1. B2 PdCu (space group Pm3̄m): RPBE (remark: not checked against measurements) Drude plasma frequency squared, (ħω_p,D)² 30.9 eV²
2. gas-phase reaction W(OH)6 → W(OH)5 + OH: PBE0-D3(BJ) d(W-O) to the leaving ligand in the reactant 1.937 Å, total Mayer-Wiberg bond order to the leaving ligand 0.82, relaxed force constant of the bond that breaks 312 N/m, Bader charge of the leaving ligand in the reactant -0.58 e, electronic dissociation energy to frozen fragments 449 kJ/mol
3. amorphous In-Ga-Zn-O (In:Ga:Zn = 2:2:1), Ga atom (bonded to 5 O at 1.83 to 2.00 Å), quenched sample no. 3, free of defects: r2SCAN (remark: such values missed their lab check; a learned potential made the glass) gallium-71 quadrupolar coupling C_Q -8.4 MHz, electric-field-gradient (EFG) asymmetry η 0.76
4. Hf (space group P6₃/mmc): rev-vdW-DF2 cohesive energy 6.48 eV/atom; vs experiment: Hf (hexagonal, P63/mmc): cohesive energy = 6.44 eV per atom
5. Zr at the Cu(111)/TiN(111) coincidence interface with Ti-terminated TiN, solute occupying the most open Cu site, one per 0.66 nm², surface cells matched 4:3, rotated by 30°, TiN strained -2.4% and -2.4%: r2SCAN (remark: not checked against measurements; an idealized interface, with no sites tried inside the TiN) E_seg relative to a substitutional site in bulk Cu (negative if bound) -0.15 eV
6. gas-phase reaction ScCp3 + HF → ScCp2F + CpH: transition-state theory on CCSD(T)//PBE0-D3(BJ) (remark: not checked against measurements; the reactants first form a complex; the barrier from the reactants' complex may be much higher) log10 of the pseudo-first-order rate constant in s⁻¹ at 100 Pa of co-reactant and 400 °C 6.5
7. gas-phase reaction Ru(EtCp)Me(CO)2 → Ru(EtCp)(CO)2 + Me: a collision-limit estimate on CCSD(T)//PBE0-D3(BJ) (remark: not checked against measurements) log10 k∞ (s⁻¹), upper bound, 200 °C -7.7, log10 k∞ (s⁻¹), upper bound, 300 °C -3.1, log10 k∞ (s⁻¹), upper bound, 400 °C 0.1
8. reaction CHF₂CF₂(g) + e⁻ → C₂F₄(g) + H⁻(g), parent molecule: 1,1,2,2-tetrafluoroethyl radical: CCSD(T)//ωB97X-D3(BJ) (remark: not checked against measurements) minimum energy thermochemically required for the reaction at 0 K 1.39 eV